Calculated properties

compound	space group	case	method	remark	result
HfNi2Ru4Zn	Amm2	-	MACE-MPA-0 (machine-learned potential)	-	bulk modulus 169 GPa
SnTa2HfSe8	P2/m	two-dimensional crystal, 2 layers	DFT-LDA	-	work function 5.47 eV
Y2Sc3	I4/mmm	(110) surface, 9.5 Å film	HSE	-	calculated band gap 0.00 eV
Zr2TaGe2	P4/mbm	(100) surface, 6.9 Å film	GGA-PBEsol	-	surface energy 2.55 J/m²
PtSn2Se6	C2/m	two-dimensional crystal, 2 layers	HISS+SOC	doubtful: this k-mesh is coarse for a metal	electron affinity 4.68 eV
Al7P2As5	I-4m2	neutral P_i, 70-atom cell, from the pure elements	DFT-LDA	doubtful: it includes the strain energy of another functional's geometry	defect formation energy 2.61 eV
Al2GaLa5	I4/mcm	-	r²SCAN	-	density of states within about 0.4 eV of the Fermi level 0.969 states/eV per atom
MoRuAl	I4mm	(110) surface, 4.2 Å film	r²SCAN	-	calculated band gap 0.00 eV